We ran r2SCAN+rVV10 on potassium gallium telluride (KGaTe<sub>2</sub>) (I4/mcm, no. 140) and found that its binding energy of a hydrogen-like donor is 41.9 meV, its orbital radius of a hydrogen-like donor is 17.4 Å and its static permittivity that screens a point charge is 10.0.